Computed values

| compound | space group | case | theory | remark | formation energy from the elements [eV/atom] |
|---|---|---|---|---|---|
| InCu2LaO4 | P-3m1 | - | r²SCAN | - | -1.81 |
| Bi7In8P | Imm2 | - | GGA-PBEsol | - | 0.11 |
| Cu2HfSe3 | C2/m | - | r²SCAN | - | -0.86 |
| TiSe2 | R-3m | 2D form, 1 layer | optB88-vdW | - | -1.13 |
| Sn2PbTe3 | Immm | - | SCAN+rVV10 | doubtful: it includes the strain energy of another functional's geometry | -0.26 |
| RhSrKH6 | F-43m | - | rev-vdW-DF2 | doubtful: it includes the strain energy of another functional's geometry | -0.49 |
| SrAgZn2In | Imm2 | - | r²SCAN | - | -0.27 |
| RbCs3TeSSe4 | Cm | - | HSE | - | -0.90 |
| HgCd4O5 | C2/m | - | HSE | doubtful: it includes the strain energy of another functional's geometry | -0.84 |
| AlCuIrHf | F-43m | - | r²SCAN+SOC | - | -0.71 |
| IrCoSb2P2 | Pc | - | LDA | doubtful: it includes the strain energy of another functional's geometry | -0.49 |
| SiC2N4 | Pn-3m | - | r²SCAN | doubtful: two programs disagree under PBEsol | -0.28 |
| Cd4Ac4AsP3O4 | I4mm | - | SevenNet-0 (machine-learned potential) | - | -1.80 |
| Pt5Se3S | P1 | - | HSE | doubtful: it includes the strain energy of another functional's geometry | -0.44 |
| PtNiGa | C2/m | - | GGA-PBEsol | - | -0.50 |
| AlGaIn4Sb6 | C2 | - | HSE | - | 0.02 |
| PdTiZr | P4/nmm | - | LDA | doubtful: it includes the strain energy of another functional's geometry | -0.44 |
| SnGaAu3 | P2_1/m | - | MACE-MPA-0 (machine-learned potential) | - | -0.15 |
| Hf4Zr3Ti | Pmn21 | - | r²SCAN+SOC | doubtful: it includes the strain energy of another functional's geometry | 0.02 |
| Al2BaS4 | I422 | - | r²SCAN+D4 | - | -1.79 |
| ZnMgSrBaN | Pmmm | - | GGA-PBEsol | - | -0.31 |
| Ni6Co2FeMn | P2_1/m | - | PET-OMat-S (machine-learned potential) | - | -0.04 |
| Zn6Cd4TeS3Se6 | Pm | - | PET-OMat-S (machine-learned potential) | - | -0.65 |
| YPt2Ge | Pnma | - | r²SCAN+SOC | - | -1.08 |
| Sn2CaRb2Se4 | C2/m | - | LDA | doubtful: it includes the strain energy of another functional's geometry | -1.05 |
| Cu2YSi2 | I4/mmm | - | HSE | doubtful: it includes the strain energy of another functional's geometry | -0.63 |
| BiInSe2 | R3m | - | optB86b-vdW | doubtful: it includes the strain energy of another functional's geometry | -0.37 |
| Te2SeO7 | Pmn2_1 | - | SevenNet-l3i5+D3(BJ) (machine-learned potential) | - | -0.89 |
| Co2Fe5 | R-3m | - | r²SCAN | doubtful: it includes the strain energy of another functional's geometry | -0.14 |
| AuAg3C4N4S4 | P1 | - | GGA-PBEsol | - | 0.27 |
| Zr3O | R-3c | - | vdW-DF-cx | doubtful: it includes the strain energy of another functional's geometry | -1.54 |
| BiIn2S4 | Imma | - | GGA-PBEsol | - | -0.44 |